DFT results

Y3InN in Pm-3m / DFT (r2SCAN) / calculated density: 5.90 g/cm3 / ΔE vs. competing phases: -97 meV atom⁻¹ / energy of cohesion: 5.09 eV per atom / D(EF): 0.40 per eV per atom
NiPtO2 in R-3m, neutral O vacancy, O-rich / DFT (r2SCAN) / E_f: 2.99 eV
La5Bi4Se in Immm / r2SCAN+rVV10 / mean atomic volume: 34.7 Å³/atom
Ba2Zn2ClF7 in P21/m / hybrid DFT (HSE06) / calculated direct gap Eg^dir: 6.23 eV / calculated Eg (with SOC): 6.19 eV / calculated density: 4.93 g/cm3 / ΔE vs. competing phases: 2 meV atom⁻¹